With r2SCAN-D4//PBE0-D3(BJ), we obtain for the gas-phase reaction As(NiPr2)3 → AsH(NiPr2)2 + iPrN=CMe2 (remark: not checked against measurements) a reaction enthalpy change, ΔH_rxn (298 K) of 42.3 kJ mol⁻¹.
Calculations on the gas-phase reaction NiF2 → NiF + F with RPBE//PBE0-D3(BJ) yield a molar enthalpy of reaction at 298 K of 475.4 kJ mol⁻¹.
With r2SCAN-D4//ωB97X-D3(BJ), we obtain for the gas-phase reaction Mo(cyclo[CH2CHCHCHCHCHCH])(CO)2 + HOSiH2OSiH2OH → MoH(cyclo[CH2CHCHCHCHCHCH])(OSiH2OSiH2OH)(CO)2 (second reactant: a molecular model of a pair of neighbouring silanols; surface modeled: silica) (remark: not checked against measurements; a species has a lower, rearranged form) an enthalpy change from reactants to products at 298 K of -82.3 kJ mol⁻¹.
Calculations on the gas-phase reaction Mo(PhMe)2 → Mo(PhMe) + PhMe with ωB97M-V//PBE0-D3(BJ) (remark: not checked against measurements; unsure, as CCSD(T) disagrees) yield a molar enthalpy of reaction at 298 K of 339.7 kJ mol⁻¹.
Calculations on the gas-phase reaction Te(OtBu)2 + H2O → Te(OH)(OtBu) + tBuOH with r2SCAN-D4//PBE0-D3(BJ) (remark: not checked against measurements) yield a reaction enthalpy change, ΔH_rxn (298 K) of 10.0 kJ mol⁻¹.
Calculations on the gas-phase insertion GeH4 + SiH2 → GeH3SiH3 with r2SCAN-D4//ωB97X-D3(BJ) yield an enthalpy change from reactants to products at 298 K of -263.6 kJ mol⁻¹.
Calculations on the gas-phase abstraction Cu(iPr-amd) + CH3 → Cu(CH3CH(CH3)NC(CH3)NC(CH3)CH3) + CH4 (iPr-amd: N,N'-diisopropylacetamidinate) with r2SCAN-D4//ωB97X-D3(BJ) (remark: the same calculation in ωB97M-V missed its lab check on transition metals' reaction enthalpies) yield an enthalpy change from reactants to products at 298 K of -128.3 kJ mol⁻¹.
Calculations on the gas-phase reaction Ru(acac)2(CO)2 + NH3 → Ru(NH2)(acac)(CO)2 + Hacac (acac: acetylacetonato) with CCSD(T)//PBE0-D3(BJ) (remark: not checked against measurements) yield a reaction enthalpy change, ΔH_rxn (298 K) of 141.4 kJ mol⁻¹.
With r2SCAN-D4//PBE0-D3(BJ), we obtain for the gas-phase reaction SiH3Br → SiHBr + H2 (remark: not checked against measurements) a molar enthalpy of reaction at 298 K of 204.5 kJ mol⁻¹.
With r2SCAN-D4//ωB97X-D3(BJ), we obtain for the gas-phase oxidative-addition pathway from Ni(CO)3 + H2 to NiH2(CO)3 (remark: the same calculation in ωB97M-V missed its lab check on transition metals' reaction enthalpies; a species has a lower, rearranged form; the path may end in a higher isomer of the product) an enthalpy change from reactants to products at 298 K of 45.4 kJ mol⁻¹.
With r2SCAN-D4//ωB97X-D3(BJ), we obtain for the abstraction reaction AlH(CH3)2 + OH → Al(CH3)2 + H2O in the gas phase an enthalpy change from reactants to products at 298 K of -137.4 kJ mol⁻¹.
Calculations on the gas-phase oxidative addition Pt(acac)2 + H2O → PtH(acac)2(OH) (acac: acetylacetonate) with PBE0-D3(BJ)//ωB97X-D3(BJ) (remark: the same calculation in ωB97M-V missed its lab check on transition metals' reaction enthalpies; a species has a lower, rearranged form) yield an enthalpy change from reactants to products at 298 K of 103.4 kJ mol⁻¹.
Calculations on the gas-phase reaction Al(N(CH3)2)2(CH3O) → Al(N(CH3)2)(CH3N)(CH3O) + CH3 with rev-vdW-DF2//PBE0-D3(BJ) (remark: not checked against measurements) yield a molar enthalpy of reaction at 298 K of 356.0 kJ mol⁻¹.
Calculations on the gas-phase reaction AlI3 → AlI2 + I with r2SCAN+rVV10//PBE0-D3(BJ) (remark: not checked against measurements) yield a molar enthalpy of reaction at 298 K of 310.4 kJ mol⁻¹.
Calculations on the gas-phase reaction TiF4 → TiF3 + F with r2SCAN-D4//PBE0-D3(BJ) yield a molar enthalpy of reaction at 298 K of 584.0 kJ mol⁻¹.
With ωB97M-V//ωB97X-D3(BJ), we obtain for the gas-phase abstraction ScBr3 + SiH3 → ScBr2 + SiH3Br (remark: this method missed its lab check on transition metals' reaction enthalpies) an enthalpy change from reactants to products at 298 K of 18.2 kJ mol⁻¹, a Gibbs free energy of reaction at 100 °C and 1 bar of 19.4 kJ mol⁻¹, a Gibbs free energy of reaction at 200 °C and 1 bar of 19.6 kJ mol⁻¹, a Gibbs free energy of reaction at 300 °C and 1 bar of 19.7 kJ mol⁻¹ and a Gibbs free energy of reaction at 400 °C and 1 bar of 19.8 kJ mol⁻¹.